Computed values

compound, space group, system, theory, remark, result
quartz (silicon dioxide), P3221, "substitutional Zr on the Si site, N↑ − N↓ equivalent to 0 μB at q = 0 and 1 μB at q = -1", DFT-HSE06, the same atoms are lower as another defect; such values missed their lab check, "relaxation energy in charge state 0, from the equilibrium geometry of charge state -1 1.62 eV; dimensionless Huang–Rhys coupling constant S for the defect relaxing in charge state 0 from its charge -1 geometry 59; ħΩ (charge 0, 0/-1 configuration coordinate) 23 meV; ħΩ (charge -1, 0/-1 configuration coordinate) 26 meV; free-to-bound emission linewidth at 0 K (hole capture in charge state -1) 0.61 eV"
monoclinic hafnia, -, "substitutional La on the Hf site, N↑ − N↓ equivalent to 1 μB at q = 0 and 0 μB at q = -1", DFT-HSE06, from an extrapolated curve; such values missed their lab check, "relaxation energy in charge state 0, from the equilibrium geometry of charge state -1 1.08 eV; dimensionless Huang–Rhys coupling constant S for the defect relaxing in charge state 0 from its charge -1 geometry 34"
β-silicon nitride, P63/m, "substitutional Os on the Si site, total spin moment of 1 μB in the -1 charge state and 0 μB in the -2 charge state, with a metastable structure in the -1 charge state", HISS, one charge is never the lowest (negative U); the spin is unsure; such values missed their lab check, "relaxation energy in charge state -1, from the equilibrium geometry of charge state -2 0.84 eV; dimensionless Huang–Rhys coupling constant S for the defect relaxing in charge state -1 from its charge -2 geometry 22; ħΩ (charge -1, -1/-2 configuration coordinate) 31 meV; relaxation energy in charge state -2, from the equilibrium geometry of charge state -1 0.87 eV; dimensionless Huang–Rhys coupling constant S for the defect relaxing in charge state -2 from its charge -1 geometry 22; ħΩ (charge -2, -1/-2 configuration coordinate) 32 meV"
4H-SiC, P63mc, "Au on Si's site, on the hexagonal site of Si, net spin 2 μB at charge -1 and 1 μB at charge -2", DFT-r2SCAN, such values missed their lab check, "relaxation energy in charge state -1, from the equilibrium geometry of charge state -2 0.25 eV; dimensionless Huang–Rhys coupling constant S for the defect relaxing in charge state -1 from its charge -2 geometry 5.4; ħΩ (charge -1, -1/-2 configuration coordinate) 34 meV; relaxation energy in charge state -2, from the equilibrium geometry of charge state -1 0.25 eV; dimensionless Huang–Rhys coupling constant S for the defect relaxing in charge state -2 from its charge -1 geometry 5.3; ħΩ (charge -2, -1/-2 configuration coordinate) 34 meV"